crystal	system	method	remark	result
free pair of neutral iron and gallium atoms	vs. Ecm, classical scattering on the repulsive part of V(r), lowest state found	scalar-relativistic r²SCAN	not checked against measurements	momentum transfer cross-section σmt at a collision energy of 100 eV 3.53 Å²; momentum transfer cross-section σmt at a collision energy of 300 eV 2.18 Å²; momentum transfer cross-section σmt at a collision energy of 1000 eV 1.13 Å²; momentum transfer cross-section σmt at a collision energy of 3000 eV 0.584 Å²
an isolated pair of neutral Ar and Tl atoms	lowest electronic state found, classical scattering by the repulsive part of the potential, by centre-of-mass energy	scalar-relativistic CCSD(T)	not checked against measurements	momentum transfer cross-section σmt at a collision energy of 100 eV 4.79 Å²; momentum transfer cross-section σmt at a collision energy of 300 eV 2.87 Å²; momentum transfer cross-section σmt at a collision energy of 1000 eV 1.55 Å²
an isolated pair of neutral Mg and La atoms	lowest electronic state found, classical scattering by the repulsive part of the potential, by centre-of-mass energy	scalar-relativistic CCSD(T)	not checked against measurements; less sure, as one determinant describes the pair poorly	momentum transfer cross-section σmt at a collision energy of 100 eV 4.37 Å²; momentum transfer cross-section σmt at a collision energy of 300 eV 2.37 Å²; momentum transfer cross-section σmt at a collision energy of 1000 eV 1.18 Å²; momentum transfer cross-section σmt at a collision energy of 3000 eV 0.557 Å²
free pair of neutral fluorine and aluminum atoms	vs. Ecm, classical scattering on the repulsive part of V(r), lowest state found	scalar-relativistic CCSD(T)	not checked against measurements	momentum transfer cross-section σmt at a collision energy of 100 eV 2.11 Å²; momentum transfer cross-section σmt at a collision energy of 300 eV 1.10 Å²; momentum transfer cross-section σmt at a collision energy of 1000 eV 0.454 Å²; momentum transfer cross-section σmt at a collision energy of 3000 eV 0.181 Å²
an isolated pair of neutral Sr and Sn atoms	lowest electronic state found, classical scattering by the repulsive part of the potential, by centre-of-mass energy	scalar-relativistic PBE0	not checked against measurements	momentum transfer cross-section σmt at a collision energy of 100 eV 5.40 Å²; momentum transfer cross-section σmt at a collision energy of 300 eV 3.31 Å²; momentum transfer cross-section σmt at a collision energy of 1000 eV 1.83 Å²; momentum transfer cross-section σmt at a collision energy of 3000 eV 0.965 Å²
free pair of neutral boron and zirconium atoms	vs. Ecm, classical scattering on the repulsive part of V(r), lowest state found	scalar-relativistic MP2	not checked against measurements	momentum transfer cross-section σmt at a collision energy of 100 eV 2.39 Å²; momentum transfer cross-section σmt at a collision energy of 300 eV 1.34 Å²; momentum transfer cross-section σmt at a collision energy of 1000 eV 0.601 Å²; momentum transfer cross-section σmt at a collision energy of 3000 eV 0.252 Å²
free pair of neutral molybdenum and lanthanum atoms	vs. Ecm, classical scattering on the repulsive part of V(r), lowest state found	scalar-relativistic CCSD(T)	not checked against measurements	momentum transfer cross-section σmt at a collision energy of 100 eV 5.26 Å²
free pair of neutral chromium and cobalt atoms	vs. Ecm, classical scattering on the repulsive part of V(r), lowest state found	scalar-relativistic CCSD(T)	not checked against measurements; less sure, as one determinant describes the pair poorly	momentum transfer cross-section σmt at a collision energy of 100 eV 2.91 Å²; momentum transfer cross-section σmt at a collision energy of 300 eV 1.83 Å²; momentum transfer cross-section σmt at a collision energy of 1000 eV 1.01 Å²; momentum transfer cross-section σmt at a collision energy of 3000 eV 0.531 Å²